DFT results

Crystal, Space group, System, Theory, Result
HfNb2TiO8, "Pm, No. 6", +2.4% [100] uniaxial strain, SevenNet-0 (machine-learned potential), "energy relative to the unstrained cell 2.404 meV/atom; uniaxial stress, positive in tension 2.860 GPa"
HgZnS2, Cm, -0.8% biaxial strain in the (001) plane, PET-MAD-S 1.6+D3(BJ) (machine-learned potential), "energy relative to the unstrained cell 0.692 meV/atom; mean in-plane stress, positive in tension -0.622 GPa"
Y2HfSiO7, "Cm, No. 8", +1% [001] uniaxial strain, LDA, "energy relative to the unstrained cell 0.357 meV/atom; uniaxial stress, positive in tension 0.951 GPa"
Cu2O, Pn-3m, +4.5% biaxial strain in the (001) plane, PBE+D3, "energy relative to the unstrained cell 4.518 meV/atom; mean in-plane stress, positive in tension 1.396 GPa"